First-principles data

r2SCAN+rVV10 run on Mo(NMe2)4 adsorbed on bare θ-TaN(0001), ending in Ta, coverage 1.12 per nm², intact (remark: the program warned about an electronic state; partly dissociated, with a bond stretched by over 18%; the surface is metastable, as it has a lower form; at best metastable, as a reacted form is lower in r2SCAN+rVV10) finished: net charge of the adsorbed species by Bader partitioning = -1.58 e, ΔWF on adsorption = -2.18 eV
PBEsol on HSE06 geometries run on diamond cubic silicon in Fd-3m, Mn on a lattice site, charge 0, spin 3/2, about C3v symmetry, nucleus: Si with 4 Si at 2.34 to 2.36 Å, 5.92 Å from the atom with the most spin, mean of 3 alike (remark: may be spin-contaminated; the isotropic part lacks core polarization) finished: isotropic ²⁹Si hyperfine parameter A_iso = -4.95 MHz, anisotropic HF interaction constant b for ²⁹Si (defined by A∥ = a + 2b) = -0.64 MHz
r²SCAN run on amorphous In-Ga-Zn oxide (In:Ga:Zn = 3:2:1), O atom (neighbours Ga at 2.00 Å (which has 6 O), Zn at 2.02 Å (4 O), In at 2.19 Å (5 O), In at 2.35 Å (5 O)), defect-free, quenched sample 2 (remark: not checked against measurements; a learned potential made the glass) finished: initial-state O 1s core-level shift (CLS) from the mean O binding energy in the defect-free film = -0.38 eV
r²SCAN run on amorphous In-Ga mixed oxide with a molar In-to-Ga ratio of 1:1, O atom (bonded to 1 In and 2 Ga; 2.69 Å from the defect) at an O vacancy holding one H (charge +1; as H on metal; the missing O was bonded to 3 In; nearest metals In at 2.0 Å, In at 2.1 Å, In at 2.5 Å, Ga at 3.2 Å and In at 3.5 Å) (remark: not checked against measurements; a learned potential made the glass; without the cell's charged background, about 0.2 eV higher per unit of positive charge; with the core hole its sign may differ) finished: initial-state O 1s core-level shift (CLS) from the mean O binding energy in the defect-free film = 0.56 eV, defect-induced initial-state shift in the O 1s binding energy of the same atom = 0.18 eV
transition-state theory on optB88-vdW//r2SCAN+rVV10 run on amorphous SiO₂ with 4.1×10¹⁴ OH/cm², bis(2,4-dimethylpentadienyl)ruthenium adsorbed on a full inhibitor layer of bis(dimethylamino)dimethylsilane (bound by SiMe2(NMe2)2 + H* → SiC4H12N* + C2H7N; 2.1 per nm²), less one molecule per cell,, lateral cell area: 1.45 nm² (remark: not checked against measurements; one patch of a glass that a learned potential made; the reference layer relaxed to a lower form; the slab has a lower form; with estimated vibrations) finished: k_B T² d ln k_des/dT for molecular desorption at 250 °C = 0.97 eV, log10[k_des,mol (s⁻¹)] at 150 °C = 7.4, log10[k_des,mol (s⁻¹)] at 250 °C = 9.6, log10[k_des,mol (s⁻¹)] at 350 °C = 11.1
HSE run on tetragonal hafnium dioxide in P4₂/nmc, N substitutional on O (remark: an unsure finite-size correction; a charge may not be stable; the host's gap may be too narrow; not checked against measurements) finished: E(5+/4+) - E_VBM = 1.88 eV, E_CBM - E(5+/4+) = 4.43 eV
HSE06 on r2SCAN geometries run on amorphous InGaZnO4 of low density (5.24 g/cm³), Ga atom (bonded to 4 O at 1.83 to 1.86 Å), defect-free, quenched sample 3 (remark: such values missed their lab check; a learned potential made the glass) finished: C_Q(⁷¹Ga) = 10.5 MHz
HSE06 ΔSCF run on HfO2 on In-terminated InP(001), P atom (bonded to 4 In at 2.55 to 2.56 Å; 7.9 Å into the InP from the interface) in a stack (remark: atoms' shifts narrowly missed their lab check; one small model of the interface) finished: ΔE_B(P 2p) referenced to the average line position inside the InP = 0.00 eV
rev-vdW-DF2 run on one antimony atom on an unsupported, defect-free monolayer of 1H-NbS₂, where the atom settles on the sheet (remark: the same calculation in r2SCAN+rVV10 missed its lab check) finished: distance from the sheet's mid-plane = 2.99 Å
PW6B95-D3(BJ)//ωB97X-D3(BJ) run on the gas-phase reaction MoOF4 + SiF(OH)(OSiH3)2 → Mo(OSiF(OSiH3)2)(OH)F4, second reactant: a molecular model of a silanol beside a fluoride; surface modeled: silica (remark: not checked against measurements) finished: activation enthalpy at 298 K relative to the separated reactants on the singlet surface = 79.4 kJ/mol
r2SCAN+rVV10 run on polar Pca2₁ ZrO₂ containing Y on 6.25% of cation sites together with compensating O-site vacancies on 1.56% of O sites, stress-free, Zr₃₀Y₂O₆₃ SQS supercell, one configuration finished: effective coordination number of yttrium = 6.4, mean bond length around Y = 2.260 Å, effective coordination number of zirconium = 6.6, mean bond length around Zr = 2.144 Å, effective coordination number of oxygen = 3.4, mean bond length around O = 2.148 Å
RPBE//rev-vdW-DF2 run on step in which adsorbed CH₂CHCH and adsorbed O react to give adsorbed CHCHCH and adsorbed OH on Ni(111) finished: activation energy relative to the separately adsorbed reactants = 1.24 eV
r2SCAN+rVV10 run on HfF4(100) with one added HfF4 unit, reaction Hf(acac)3* + F* → HfF(acac)3(g) at the added Hf atom (originally bonded to 6 F), 1.52 nm² cell (remark: not checked against measurements; a state may be metastable; crowded by its periodic images) finished: etch product desorption energy = 3.70 eV
PBEsol on r2SCAN geometries run on MoP in P-6m2, interstitial Co (remark: not checked against measurements) finished: dissolution energy of Co, referenced to bulk Co = 2.27 eV
PBE0-D3(BJ)//ωB97X-D3(BJ) run on the gas-phase reaction MoO2Cl2 + C6H5OH → MoO(OC6H5)(OH)Cl2, second reactant: a molecular model of a phenolic hydroxyl; surface modeled: an oxidised carbon mask, or a resist (remark: not checked against measurements) finished: activation enthalpy at 298 K relative to the separated reactants on the singlet surface = 61.8 kJ/mol
CCSD(T)//ωB97X-D3(BJ) run on the gas-phase ion-pair formation e⁻ + PO(OMe) → PO⁻ + OCH3⁺ (rearranged) + e⁻ (remark: not checked against measurements) finished: thermochemical threshold at 0 K = 10.40 eV
DLPNO-CCSD(T)/CBS//B3LYP-D4 plus ωB97M-V/SMD solvation run on the aqueous cleavage of the Si-N bond of SiH3-NHSiH3 (a cluster model of hydrogen-rich nitride or polysilazane) by HF with H3O⁺, 3 further explicit waters, etchant at 1 mol/L, its parts already together, associative path (remark: this method missed its lab check; the change with temperature is unreliable; ωB97M-V's Si-N barriers are far below those from measured etch rates) finished: decadic logarithm of the Eyring–Polanyi rate per bond in s⁻¹ at 80 °C with the pre-formed etchant complex at 1 mol dm⁻³ = 7.6
r2SCAN+rVV10//rev-vdW-DF2 run on AlCl adsorbed on the Mo(111) surface (remark: the same calculation in rev-vdW-DF2 missed its lab check; some starts fell apart, so it may be short-lived) finished: binding energy to the surface (negative if bound) = -4.14 eV, formation energy relative to Al(s), HCl(g) and H₂(g) = -3.37 eV
PBEsol on HSE06 geometries run on θ-aluminium oxide, missing Al atom neighboring a missing O atom, charge 0, spin 1/2, on the Al site with 4 O at a mean 1.77 Å and the O site with 3 Al at a mean 1.83 Å, about Cs symmetry, nucleus: Al with 4 O at 1.73 to 1.80 Å, 3.21 Å from the atom with the most spin (remark: the sign means little, as η is near 1) finished: ²⁷Al quadrupolar coupling constant = -5.03 MHz
CCSD(T)//ωB97X-D3(BJ) run on ligand-exchange pathway from SiHCl₃ + SiH₂Cl₂ to SiCl₄ + SiH₃Cl in the gas phase (remark: not checked against measurements) finished: activation enthalpy at 298 K relative to the separated reactants on the singlet surface = 195.7 kJ/mol
RPBE run on Ti solute atom at the Σ3 (111) symmetric tilt grain boundary about [1-10] in fcc Ir, solute coverage of one atom per 0.77 nm² (remark: the same calculation in r2SCAN missed its lab check) finished: ΔE_seg for the most stable segregation site, bulk Ir substitutional reference (negative = attractive) = -0.12 eV
transition-state theory on rev-vdW-DF2//r2SCAN+rVV10 (no better than guessing on published processes) run on bare C54-TiSi₂(001) vs. a-SiO₂ (4.1 OH/nm²), initial uptake of bis(acetylacetonato)dicarbonylruthenium with no inhibitor, precursor partial pressure 10 Pa (remark: this method missed its lab check on sticking probabilities; first steps on ideal surfaces, not a film's selectivity; one patch of a glass that a learned potential made; the limits are for a further step that takes 1 s or no time; the slab has a lower form; this approach missed its lab check on selectivity; uptake on SiO2 is rough; uptake on TiSi2(001) may be too high) finished: lower bound on log10 of the TiSi₂(001):SiO₂ uptake-rate ratio at 150 °C = 6.8, upper limit of log10 of the uptake rate on TiSi₂(001) over that on SiO₂ at 150 °C = 12.8
rev-vdW-DF2 run on one tungsten atom incorporated on the nickel sublattice of NiSi at 1.6 Å below the Ni/Si-terminated (010) face, b < a < c setting finished: z(W) − z(top atoms of clean surface) = -1.23 Å, off-site displacement of W = 0.49 Å, r(W–nearest Si) = 2.45 Å, r(W–nearest Ni) = 2.58 Å, net charge on tungsten (Bader partitioning) = 0.18 e, maximum host-atom displacement = 0.71 Å
B2GP-PLYP-D3(BJ)//ωB97X-D3(BJ) run on gaseous Te(tBu), name: (tert-butyl)tellurium (remark: not checked against measurements) finished: first vertical ionization energy = 7.95 eV, first adiabatic ionization energy = 7.90 eV, vertical first electron affinity = 1.68 eV, adiabatic electron affinity = 1.74 eV, anion vertical detachment energy = 1.76 eV
GGA-PBEsol run on layered hexagonal AlN doped with 8.33 cat% B, held flat, epitaxial constraint: wurtzite-phase (0001), biaxial strain -2%, single quasirandom configuration, Al₄₄B₄N₄₈ (remark: not checked against measurements) finished: energy referenced to the wurtzite film = 502.0 meV per formula unit
transition-state theory on RPBE//r2SCAN+rVV10 run on clean AlN(10-10), reaction Al(CH3)3(g) → Al(CH3)2* + CH3* (dissociative adsorption; Al(CH3)2 goes to the N atom and CH3 to the Al atom) at two bonded surface atoms (bare Al and bare N), 1.23 nm² cell (remark: r2SCAN+rVV10 missed its lab check on barriers) finished: lg(k/s⁻¹), adsorbed state → TS, at 1100 °C = 12.0, lg(k/s⁻¹), adsorbed state → TS, at 1350 °C = 12.0, lg(k/s⁻¹), adsorbed state → TS, at 1600 °C = 12.1
GGA-PBEsol run on cubic copper in Fm-3m, [010] step on the (100) surface, average over 8-fold coordinated Cu atoms (neighbors within 3.03 Å) on the stepped (401) surface with 7.1 Å wide terraces and unreconstructed single-layer steps finished: displacement Δz from the ideal bulk site along the outward normal of the vicinal surface = -0.07 Å, mean bond strain with respect to the bulk crystal = -1.2 %, ε_d − E_F (occupied states only) = -2.47 eV
PBEsol ΔSCF on r2SCAN+rVV10 geometries run on (2×2)-O_hcp/Ru(0001) at θ_O = 0.25, C atom (bonded to 3 H and N; C-N 1.45 Å; one of 2 alike) of intact adsorbed SiMe2(NMe2)2, at a coverage of 0.99/nm² (remark: its lab check passed, but had no case like this; the hole is probably overscreened in this small cell) finished: C 1s binding energy (referenced to the Fermi level, calibrated to one measured line) = 285.57 eV
r2SCAN+rVV10 run on otherwise H-terminated Si(110), reaction Si2H6(g) → Si2H5* + H* (dissociative adsorption) at two bonded surface atoms (bare Ge and bare Ge), 1.25 nm² slab cell finished: product-state bond length of the newly formed Si–Ge bond = 2.40 Å, product-state bond length of the newly formed H–Ge bond = 1.54 Å
PBE0-D3(BJ) run on the gas-phase reaction AlH2(NEtMe) → AlH2(NHMe) + C2H4 (remark: not checked against measurements) finished: enthalpy of activation, ΔH‡, at T = 298 K for one step = 305.3 kJ/mol, S_TS − S_reactants at 298 K and 1 bar, single step = 6 J/(mol K)
r²SCAN run on metal-insulator-metal stack (monoclinic HfO₂(001), TaN(001) electrodes), N atom (bonded to 6 Ta at 2.12 to 2.40 Å; 2.2 Å into the electrode from the electrode's outer plane) in a stack (remark: one small model of the interface; the stack has a lower, rebuilt form) finished: ground-state atoms-in-molecules (AIM) charge on N = -1.78 e
HSE06 on r2SCAN+rVV10 geometries run on charge-compensated Lu-doped Hf₀.₅Zr₀.₅O₂, space group Pbcn (No. 60), 6.25% cation-site doping, 1.56% of O sites vacant, stress-free, Hf₁₅Zr₁₅Lu₂O₆₃ SQS supercell, one configuration (remark: not checked against measurements) finished: calculated band-gap energy (counting any defect levels) = 5.12 eV